trigonal TaNb<sub>2</sub>CN<sub>2</sub> [P3m1]
functional: DFT (LDA)
DOS within ~0.2 eV of E<sub>F</sub>: 0.406 states/eV per atom

monoclinic NaH<sub>3</sub>NBr [P2<sub>1</sub>]
functional: DFT-HSE06
computed direct gap E<sub>g</sub>,dir: 5.350 eV

trigonal MoF<sub>6</sub> [P-31m]
functional: HSE06+D3(BJ)
computed energy band gap: 5.78 eV

cubic Cs<sub>2</sub>NaCoC<sub>6</sub>N<sub>6</sub> [Fm-3m]
functional: DFT (LDA)
effective mass of electrons: 5.77 mₑ

rhombohedral MgIn<sub>2</sub>HfO<sub>6</sub> [R-3]
functional: DFT-HSE06
computed energy band gap: 4.25 eV

rhombohedral MnBr<sub>3</sub> [R-3], NSP calculation
functional: optPBE-vdW
energy relative to the FM-initialized state: 1200 meV per Mn atom

Pb2HgS2Cl2 [C2/m], +3% biaxial strain in the (001) plane
functional: DFT-HSE06
longest Cl–neighbour distance in the first coordination sphere: 3.911 Å
out-of-plane strain normal to (001): 1.081 %

hexagonal MoCu<sub>3</sub> [P6<sub>3</sub>/mmc]
functional: EAM (force field)
remark: doubtful
E − E(Pmmn): 52.96 meV atom⁻¹

trigonal MgGeZn<sub>4</sub>O<sub>6</sub> [P3]
functional: SevenNet-l3i5 (machine-learned potential)
lowest zone-center optical phonon frequency (negative if imaginary): 90.32 cm-1

orthorhombic Sr<sub>4</sub>O<sub>2</sub>TeSe [Amm2]
functional: DFT-r2SCAN
threshold energy for strong absorption (10 per micrometer): 3.753 eV
R at 589 nm: 15.34 %
refractive index n (λ = 589 nm): 2.288
optical extinction coefficient at a wavelength of 589 nm: 0.002
refractive index n (λ = 193 nm): 1.784
optical extinction coefficient at a wavelength of 193 nm: 1.614

BaCo2Ge [P63/mmc]
functional: DFT-r2SCAN
D<sub>calc</sub>: 6.281 g cm⁻³
mean distance to the closest neighbouring atom: 2.570 Å
lattice parameter a: 4.180 Å
unit-cell parameter c: 11.46 Å
mean bond length between the Co site and its 6 nearest neighbours: 2.426 Å

trigonal TaSn<sub>3</sub>SSe<sub>7</sub> [P3m1], (0001) biaxial strain, ε = -0.5%
functional: HSE06+D3(BJ)
computed energy band gap: 0.00 eV

monoclinic CSi<sub>5</sub> [P2/c]
functional: DFT-r2SCAN
formation energy: 0.15 eV atom⁻¹

orthorhombic HfGeO<sub>4</sub> [Cmmm]
functional: DFT-HSE06
computed energy band gap: 3.42 eV

hexagonal BaMgAu [P-62m]
functional: SevenNet-0 (machine-learned potential)
remark: doubtful: it relaxed to a cell whose proportions differ from the given one's by over 8%
bulk modulus B: 28 GPa

tetragonal Zr<sub>2</sub>WC<sub>2</sub> [P4/mbm]
functional: LDA+SOC
formation energy: -0.36 eV atom⁻¹